An In atom (neighbours O at 2.08, 2.11 and 2.15 Å; nearest metal Zn at 2.70 Å; 2.45 Å from the defect) with the most spin in its sphere at an O vacancy holding one H (charge 0; as H on metal; the missing O was bonded to 1 In, 1 Ga and 2 Zn; nearest metals Ga at 1.8 Å, Zn at 2.3 Å, In at 2.5 Å, Zn at 2.5 Å and Ga at 3.4 Å) in amorphous In-Ga-Zn-O (In:Ga:Zn = 1:1:2) was studied in LAK on r2SCAN geometries (remark: a learned potential made the glass; this form is never the stable one in HSE06), where its site-projected s spin magnetisation (PAW sphere) equals 0.178 electrons, its α minus β p-electron population in the atom's PAW sphere equals 0.102 electrons and its on-site d spin population (PAW sphere) equals -0.007 electrons.
Within ωB97M-V//ωB97X-D3(BJ), gaseous Si(NHtBu) (name: (tert-butylamido)silicon) (remark: not checked against measurements) is found to have a vertical ionization potential of 6.22 eV and an ionization energy (adiabatic) of 6.05 eV.
Within r2SCAN-D4//ωB97X-D3(BJ), the MoF + F⁺ + 2e⁻ channel in the electron ionization of gas-phase MoF2 (remark: not checked against measurements) is found to have a 0 K thermochemical threshold energy of 22.77 eV.
ion-pair production in the gas phase (e + SnF(OH) → Sn(OH)⁺ + F⁻ + e) was studied in CCSD(T)//ωB97X-D3(BJ) (remark: not checked against measurements), where its 0 K thermochemical threshold energy equals 8.72 eV.
Within r2SCAN+rVV10, Ce-alloyed polar Pca2₁ ZrO2 with Ce on 6.25% of cation sites ((111) film, 0% biaxial strain, one Zr30Ce2O64 SQS) is found to have a volume per cation of 34.41 Å^3, an average anion off-centring along the polar direction, relative to the fluorite sites of 0.277 Å and a mean biaxial stress (tension positive) of 0.2 GPa.
Within r2SCAN+rVV10, HfO2 + 3.12 at.% Ca (cation basis), orthorhombic Pbca, antipolar, with 1.56% of O sites empty to balance the dopant charge (in-plane lattice fixed to the polar phase's (001) plane at 0% biaxial strain, most stable orientation of this phase, one Hf31CaO63 special quasirandom structure) is found to have a volume per cation of 33.24 Å^3 and a mean biaxial stress (tension positive) of 1.7 GPa.
Within dielectric-dependent range-separated hybrid r2SCAN, K adatom on freestanding monolayer 1T-PtSe2 (remark: depends on the cell's size; a charge is only barely stable; such values missed their lab check) is found to have a (0/1−) level relative to the valence band maximum of 2.46 eV, a (0/1−) level's depth below the conduction band minimum of 0.01 eV and a (0/-1) transition level referenced to vacuum of -3.98 eV.
A free-standing 0.88 nm thick (110) film of Cu (Fm-3m) (7 atomic layers) was studied in r²SCAN, where its g(E_F), electronic density of states per atom at the Fermi level equals 0.292 states/(eV atom).